DFT results

compound, space group, system, functional, result
Sc5Pt4Li, P4/mmm, -0.8% biaxial strain in the (001) plane, DFT (PBEsol), "N(E) within ~0.2 eV of EF 0.733 states/eV per atom; average in-plane normal stress (+ tensile, − compressive) -1.834 GPa"
NiCoZr2, Amm2, uniaxial strain ε = -1% along [001], vdW-DF-C09, N(E) within ~0.2 eV of EF 0.851 states/eV per atom; mean magnitude of the group velocity on the Fermi surface 3.028 10⁵ m/s
SnCoAu2, P4/mmm, -, DFT (PBEsol), N(E) within ~0.2 eV of EF 1.260 states/eV per atom; mean magnitude of the group velocity on the Fermi surface 2.574 10⁵ m/s; spin polarization near the Fermi level -71.22 %; max. atomic spin moment ms 1.589 Bohr magnetons
TaZrSTe3, P3m1, -, r2SCAN+rVV10, N(E) within ~0.2 eV of EF 0.611 states/eV per atom
Mn2NiZn3, P4/mmm, -, vdW-DF-cx, N(E) within ~0.2 eV of EF 0.660 states/eV per atom; spin polarization near the Fermi level -43.43 %; max. atomic spin moment ms 2.782 Bohr magnetons
Nb4TiC4, I4/m, uniaxial strain ε = +1% along [110], vdW-DF-C09, N(E) within ~0.2 eV of EF 0.486 states/eV per atom
Sc2SbBi, R-3m, -, DFT-LDA, N(E) within ~0.2 eV of EF 0.203 states/eV per atom; mean magnitude of the group velocity on the Fermi surface 6.231 10⁵ m/s
CoPtNi, P3m1, -1.5% biaxial strain in the (11-20) plane, DFT (PBEsol), "N(E) within ~0.2 eV of EF 1.155 states/eV per atom; mean magnitude of the group velocity on the Fermi surface 3.273 10⁵ m/s; spin polarization near the Fermi level -69.89 %; max. atomic spin moment ms 1.799 Bohr magnetons; strain energy per atom 8.298 meV per atom; average in-plane normal stress (+ tensile, − compressive) -7.267 GPa"
Sn2InAu3, P6/mmm, -, r2SCAN-L, N(E) within ~0.2 eV of EF 0.456 states/eV per atom
WTe2F, R-3m, -, MS-B86bl, N(E) within ~0.2 eV of EF 0.513 states/eV per atom; mean magnitude of the group velocity on the Fermi surface 4.379 10⁵ m/s
GaAg4, I-42m, -, r2SCAN meta-GGA, N(E) within ~0.2 eV of EF 0.412 states/eV per atom
epsilon-Ti2N, P42/mnm, -, WC, N(E) within ~0.2 eV of EF 0.488 states/eV per atom